First-principles data

compound & symmetry & functional & gap slope with pressure [meV/GPa] & calculated gap slope with log volume [eV] & calculated least direct gap slope with log volume [eV] & hydrostatic bulk modulus [GPa] \\
\hline
PbHg$_2$S$_2$I$_2$ & P4/mbm & r²SCAN+rVV10 & -147 & 4.89 & 3.60 & 33.3 \\